* wurtzite GaN (P63mc), temperature: 300: Boltzmann equation in the hybrid HSE06 orientationally averaged κph at room temperature from the BTE with HSE06 force constants 235.04 W m-1 K-1, HSE06 Boltzmann-transport lattice thermal conductivity κl along the poorest-conducting direction at room temperature 231.75 W m-1 K-1, lattice thermal conductivity anisotropy ratio κ_max/κ_min at room temperature (BTE, HSE06) 1.02, HSE06 mean relative line width of the phonon modes at room temperature from the Peierls-Boltzmann equation 0.20 %, relative coherence contribution to the lattice thermal conductivity at room temperature (BTE, HSE06) 0.00 % [observed: thermal conductivity 2.3 W/(cm K) (wurtzite, 298 K)]
* hexagonal ScInO₃ (#185), temperature: 300: Boltzmann equation in the hybrid HSE06 orientationally averaged κph at room temperature from the BTE with HSE06 force constants 2.51 W m-1 K-1, HSE06 Boltzmann-transport lattice thermal conductivity κl along the poorest-conducting direction at room temperature 2.07 W m-1 K-1, lattice thermal conductivity anisotropy ratio κ_max/κ_min at room temperature (BTE, HSE06) 1.64, HSE06 mean relative line width of the phonon modes at room temperature from the Peierls-Boltzmann equation 5.66 %, relative coherence contribution to the lattice thermal conductivity at room temperature (BTE, HSE06) 27.99 %